With DFT-PBE, we obtain for the (0 1 0) facet of baddeleyite-type HfO2 (d_slab = 10.3 Å) an electron affinity χ of 1.73 eV. When HfO2 (phase not stated) is measured, the electron affinity is 2.7 eV.
With PBE+rVV10L, we obtain for a neutral vacant Hf site in HfTiO4 (P2_1/m, #11) (24-site supercell) (remark: doubtful: the run may have ended in a false, metastable or unconverged electronic or spin state) a M_tot per cell of 0.002 Bohr magnetons and a largest local spin magnetic moment μ_spin of 0.000 Bohr magnetons.
Calculations on a substitutional Ag atom in hcp Mg (P6_3/mmc, #194) (with 4.17% silver) with DFT-PBE yield a N(E) within ~0.4 eV of EF of 0.376 states/eV per atom.
With DFT (r2SCAN), we obtain for the (0 0 1) facet of CoFe (P2/c, #13) (d_slab = 5.7 Å) (remark: doubtful: it includes the strain energy of another functional's geometry) a surface energy σ of 2.71 J/m2.
Calculations on FeTeS (P21/c) with DFT-PBE yield a length of lattice vector a of 5.889 angstrom, a b lattice parameter of 5.926 angstrom, a unit-cell parameter c of 5.969 angstrom, a density ρ of 6.895 g cm⁻³, a mean nearest-neighbour distance of 2.395 angstrom and a lattice parameter β (conventional cell) of 94.73 deg.
With PW91, we obtain for B2 FeRh a N(E) within ~0.2 eV of EF of 1.029 states/eV per atom, an average band velocity magnitude at EF of 3.043 10⁵ m/s, a spin polarisation near the Fermi level of -77.59 % and a largest local spin magnetic moment μ_spin of 3.154 Bohr magnetons. When it is measured, the ordered moment is 3.1 μB (ordered, for Fe, ferromagnetic phase, approximate).
With PBE0@PBE, we obtain for a nanosheet of SnGeSe2 (Pmc2_1, #26) (1 monolayer) (remark: doubtful) an IP of 4.82 eV.
With DFT-PBEsol, we obtain for the (1 0 0) facet of Ba3Al2Si2 (Immm, #71) (d_slab = 10.6 Å) a N(E) within ~0.2 eV of EF of 0.922 states/eV per atom.
Calculations on the (0001) facet of D019 WCo3 (d_slab = 8.2 Å) with DFT (r2SCAN) yield a N(E) within ~0.2 eV of EF of 0.850 states/eV per atom, a spin polarisation near the Fermi level of -17.43 % and a largest local spin magnetic moment μ_spin of 1.145 Bohr magnetons.
Calculations on a neutral vacant Ga site (site 3 of 6) in Ga6PAs3Sb2 (Pmm2, #25) (pure-element reservoirs, 24-atom supercell) with PBE+D3 (remark: doubtful: it includes the strain energy of another functional's geometry) yield a defect formation enthalpy ΔHf of 3.32 eV.
With HSE03, we obtain for a neutral Si interstitial in diamond cubic Si (Fd-3m) (54-atom cell) (remark: doubtful: the step to a band edge, which was taken from another method's bands, may not hold here) a computed largest eigenvalue gap in the neighborhood of the Fermi level of 0.816 eV and a computed HOMO-LUMO gap of 0.000 eV. As measured, undoped Si (diamond structure, Fd-3m) has a band gap of 1.12 eV.
Calculations on Sc2GaN3 (Immm, #71) with DFT-PBEsol yield a formation energy from the elements of -1.40 eV/atom.
Calculations on Ge-site Si in β-Ge3N4 (1 out of 12) with PBE+D3 yield a computed largest eigenvalue gap in the neighborhood of the Fermi level of 2.073 eV and a computed HOMO-LUMO gap of 2.073 eV.
With DFT-PBEsol, we obtain for delta3-MoN a N(E) within ~0.4 eV of EF of 0.405 states/eV per atom.
With r2SCAN+D3(BJ), we obtain for In2Ga4SeS5 (Cm) an atomic volume of 23.7 Å3/atom.
With DFT-PBEsol, we obtain for MgGeN2 (P3m1, #156) a compression modulus of 140 GPa.